Task: estimate the r²SCAN + T-matrix and Boltzmann transport result for the point defect Ti$_{C}$ in 3C-SiC (net charge +2, off-centre Ti in the optimised geometry, akin to an interstitial with an adjacent vacancy, scattering by mobile carriers omitted) (remark: this method missed its lab check on dopants that give free carriers; the defect's scattering is probably a little low; may not be converged in the phonon mesh).
Answer: defect concentration for a 10% reduction in lattice thermal conductivity at 300 K 2.4e+18 cm^-3 and defect concentration for a 50% reduction in lattice thermal conductivity at 300 K 4.4e+19 cm^-3